Calculated properties

When the reaction Ru(dmbd)(CO)3* → Ru(dmbd)(CO)2* + CO* on Ru(0001) precovered with 7.5 H per nm² (1.59 nm² cell, dmbd: 2,3-dimethylbutadiene) is calculated with harmonic transition-state theory on rev-vdW-DF2 (remark: this method missed its lab check on clean surfaces' barriers; a ligand is bound by another atom than usual; may be too fast, as any rise to the separated fragments isn't counted), the log10 of the forward rate constant in s⁻¹ at 200 °C is 11.2, the log10 of the forward rate constant in s⁻¹ at 300 °C is 11.7 and the log10 of the forward rate constant in s⁻¹ at 400 °C is 12.0.
When the reaction CNH2* → CNH* + H* on Mo(321) is calculated with harmonic transition-state theory on optB88-vdW//rev-vdW-DF2 (remark: the same calculation in rev-vdW-DF2 missed its lab check on barriers), the log10 of the forward rate constant in s⁻¹ at 200 °C is 5.2, the log10 of the forward rate constant in s⁻¹ at 300 °C is 6.7, the log10 of the forward rate constant in s⁻¹ at 400 °C is 7.8 and the lg(k_rev/s⁻¹) at 300 °C, site-normalised, unit coverages is -1.4.
When the dissociation of adsorbed HCO into adsorbed CO and H on Rh(111) is calculated with harmonic transition-state theory on rev-vdW-DF2 (remark: this method missed its lab check on barriers), the log10 of the forward rate constant in s⁻¹ at 200 °C is 10.3, the log10 of the forward rate constant in s⁻¹ at 300 °C is 10.8, the log10 of the forward rate constant in s⁻¹ at 400 °C is 11.2 and the lg(k_rev/s⁻¹) at 300 °C, site-normalised, unit coverages is 0.1.
We ran harmonic transition-state theory on optB88-vdW//rev-vdW-DF2 on SiBrCl(ads) → SiCl(ads) + Br(ads) on HfSi(210) (Si termination, b < c < a setting) (remark: the same calculation in rev-vdW-DF2 missed its lab check on barriers) and found that its log10 of the forward rate constant in s⁻¹ at 200 °C is 12.1, its log10 of the forward rate constant in s⁻¹ at 300 °C is 12.2, its log10 of the forward rate constant in s⁻¹ at 400 °C is 12.3 and its lg(k_rev/s⁻¹) at 300 °C, site-normalised, unit coverages is 9.7.
When the reaction Al(iPr-amd)(CH3)2* → Al(CH3)2* + iPr-amd* on Al-terminated θ-CuAl2(001) (iPr-amd: N,N'-diisopropylacetamidinate) is calculated with harmonic transition-state theory on RPBE//rev-vdW-DF2 (remark: the reactant is unbound in this method, so this means little), the log10 of the forward rate constant in s⁻¹ at 200 °C is 13.0, the log10 of the forward rate constant in s⁻¹ at 300 °C is 13.1 and the log10 of the forward rate constant in s⁻¹ at 400 °C is 13.1.
We ran harmonic transition-state theory on r2SCAN+rVV10//rev-vdW-DF2 on the reaction CH3C(C)O* → CH3CC* + O* on Al-terminated RuAl(100) (remark: the same calculation in rev-vdW-DF2 missed its lab check on barriers) and found that its log10 of the forward rate constant in s⁻¹ at 200 °C is -3.9, its log10 of the forward rate constant in s⁻¹ at 300 °C is -0.9, its log10 of the forward rate constant in s⁻¹ at 400 °C is 1.2 and its lg(k_rev/s⁻¹) at 300 °C, site-normalised, unit coverages is 2.9.
When the reaction cyclo[CH2CH2CHCHCH]* → CpH* + H* on Si-terminated C54-TiSi2(111) is calculated with harmonic transition-state theory on optB88-vdW//rev-vdW-DF2 (remark: the same calculation in rev-vdW-DF2 missed its lab check on barriers), the log10 of the forward rate constant in s⁻¹ at 200 °C is 6.2, the log10 of the forward rate constant in s⁻¹ at 300 °C is 7.4, the log10 of the forward rate constant in s⁻¹ at 400 °C is 8.2 and the lg(k_rev/s⁻¹) at 300 °C, site-normalised, unit coverages is 9.2.
When Cp ligand loss from Al(N(CH₃)₂)(Cp)* to give Al(N(CH₃)₂)* and adsorbed Cp on Al/Ni-terminated NiAl(110) is calculated with harmonic transition-state theory on optB88-vdW//rev-vdW-DF2 (remark: the same calculation in rev-vdW-DF2 missed its lab check on barriers; no saddle was found on the path), the log10 of the forward rate constant in s⁻¹ at 200 °C is 3.5, the log10 of the forward rate constant in s⁻¹ at 300 °C is 5.5, the log10 of the forward rate constant in s⁻¹ at 400 °C is 6.9 and the lg(k_rev/s⁻¹) at 300 °C, site-normalised, unit coverages is 11.4.
When the dissociation of adsorbed SiF(CH₃)₂ into adsorbed Si(CH₃)₂ and F on Ir(111) is calculated with harmonic transition-state theory on rev-vdW-DF2 (remark: this method missed its lab check on barriers), the log10 of the forward rate constant in s⁻¹ at 200 °C is -0.2, the log10 of the forward rate constant in s⁻¹ at 300 °C is 2.1, the log10 of the forward rate constant in s⁻¹ at 400 °C is 3.7 and the lg(k_rev/s⁻¹) at 300 °C, site-normalised, unit coverages is 10.3.
We ran harmonic transition-state theory on RPBE//rev-vdW-DF2 on the reaction SiH3Cl* → SiH2Cl* + H* on Si-terminated tetragonal MoSi2(112) precovered with 16.9 Si per nm² (1.24 nm² cell) (remark: the surface itself rearranges; the layer rearranges into a lower form than its reference; the layer has a lower arrangement that the search missed; counts from the reactant's rearranged layer; the reactant is unbound in this method, so this means little) and found that its log10 of the forward rate constant in s⁻¹ at 200 °C is 7.5, its log10 of the forward rate constant in s⁻¹ at 300 °C is 8.2 and its log10 of the forward rate constant in s⁻¹ at 400 °C is 8.8.
When the decomposition TiF₂* → TiF* + F* over Al-terminated γ-TiAl(110) is calculated with harmonic transition-state theory on rev-vdW-DF2 (remark: this method missed its lab check on barriers), the log10 of the forward rate constant in s⁻¹ at 200 °C is 0.9, the log10 of the forward rate constant in s⁻¹ at 300 °C is 3.1, the log10 of the forward rate constant in s⁻¹ at 400 °C is 4.5 and the lg(k_rev/s⁻¹) at 300 °C, site-normalised, unit coverages is 9.4.
We ran harmonic transition-state theory on rev-vdW-DF2 on the reaction Al(N(CH3)2)(CH3)* → Al(N(CH3)2)* + CH3* on Al-terminated Al3Ti(110) (remark: this method missed its lab check on barriers) and found that its log10 of the forward rate constant in s⁻¹ at 200 °C is 0.5, its log10 of the forward rate constant in s⁻¹ at 300 °C is 2.7, its log10 of the forward rate constant in s⁻¹ at 400 °C is 4.2 and its lg(k_rev/s⁻¹) at 300 °C, site-normalised, unit coverages is 10.5.